Computed values

Crystal	Space group	Case	Theory	Mean distance to the closest neighbouring atom [Å]	Geometric slab thickness excluding atomic radii [Å]	Shortest interatomic contact [Å]
Cu7GaAl4	P-1	(001) facet, film thickness 12.6 Å	r²SCAN	2.543	10.90	2.487